{"compound": "Cu2 In2 Mg1 S5", "space_group": "#8", "method": "derived from HSE06, and from the study of doping limits (r²SCAN, against HSE06's band edges)", "span between the two doping limits [eV]": 0.98}
{"compound": "C1 Hf1 Zr1", "space_group": "#12", "method": "r2SCAN", "elongation of the equilibrium shape": 1, "flatness of the equilibrium shape": 1.299, "mean surface energy of the equilibrium shape [J/m²]": 1.93, "formation energy of a 5 nm particle [eV per atom]": -0.445, "sphericity of the equilibrium shape": 0.87}
{"compound": "CuAu-I GaAlAs₂", "method": "DD-r²SCANH with spin-orbit coupling", "calculated band gap [eV]": 1.88}
{"compound": "body-centered cubic vanadium", "method": "r2SCAN", "net moment [μB per atom]": 0.00}
{"compound": "B1 calcium oxide", "system": "ion: H, by: interstitial, directions: 1", "method": "a learned potential (on structures that it relaxed and DFT didn't)", "migration barrier for interstitial H along the easiest path, by a learned potential [eV]": 0.77}
{"compound": "Mo7 Nb3", "space_group": "#12", "system": "(311̄) slab", "method": "r²SCAN+rVV10", "work function [eV]": 4.00}
{"compound": "Bi6 O12 Te1", "space_group": "#148", "method": "r²SCAN+rVV10", "volume [Å³ per atom]": 15.3}
{"compound": "Ga2 O4 Sn1", "space_group": "#40", "method": "r²SCAN, of the electrons alone, at long wavelengths", "refractive index": 1.981, "birefringence": 0.081}
{"compound": "BiTaO₄ (bismuth tantalate)", "space_group": "#2", "system": "Li interstitial defect", "method": "r²SCAN, against HSE06's band edges", "defect's donor level, below the conduction-band bottom [eV]": 0.41, "defect's acceptor level, above the valence-band top [eV]": 3.77, "defect's deepest level, from the nearer band edge [eV]": 0.41}
{"compound": "Be2 P4 Si1 Sn1", "space_group": "#82", "system": "(123) slab", "method": "r2SCAN", "remark": "may be polar", "surface energy [J/m²]": 1.18}
{"compound": "Y2O2Te", "space_group": "I4/mmm", "system": "(100) surface, atoms: as cut", "method": "r²SCAN+rVV10", "semilocal ionisation energy [eV]": 4.48, "semilocal electron affinity [eV]": 3.05}
{"compound": "thortveitite-type scandium pyrogermanate", "space_group": "#12", "system": "S interstitial defect", "method": "r2SCAN", "remark": "with the framework broken", "binding energy of one added S atom [eV]": -2.98}
{"compound": "Al1 C1 W2", "space_group": "#194", "method": "r2SCAN", "density [g/cm³]": 12.85, "energy above competing phases [meV/atom]": 196, "cohesive energy [eV/atom]": 6.75, "states at Fermi level [per eV per atom]": 0.64}
{"compound": "Ti3Ir2In3", "space_group": "P-62m", "system": "(11-20) surface", "method": "r2SCAN", "surface energy [J/m²]": 1.76}
{"compound": "zircon-type calcium chromate", "method": "r2SCAN", "energy of formation [eV per atom]": -2.54, "experimental value": "formation enthalpy = -1379 kJ/mol, or -2.382 eV/atom (tetragonal)"}
{"compound": "Cu1 Ga1 Se3 Zn1", "space_group": "#21", "method": "r2SCAN", "density [g/cm³]": 5.46, "energy above competing phases [meV/atom]": 8, "cohesive energy [eV/atom]": 3.29}